GeMnPr (space group P4/nmm) by DFT (r2SCAN) => number of electrons in occupied 4p states per Ge atom 3.4, normalized first moment of the occupied Ge 4p projected density of states about EF -2.51 eV
Sc12GaAl3 (space group P4/mmm) by DFT (r2SCAN) => g(EF) 0.75 per eV per atom
BaIn₂Zn₂ (space group I4/mmm) by DFT (r2SCAN) => unscreened Drude ħω_p 5.56 eV, lowest principal unscreened plasma frequency 4.89 eV, lowest bulk plasmon energy 10.34 eV, localised surface plasmon Q factor (−ε1/ε2) for 633 nm light 0.35, fraction of incident sunlight absorbed by an opaque specimen 38 %, luminous transmittance of a 10 nm thick film 27 %
MnSc₃Te₂Zr₃ (space group P-62m) by DFT (r2SCAN) => Fermi-level density of states g(EF) in the presence of SOC 0.64 per eV per atom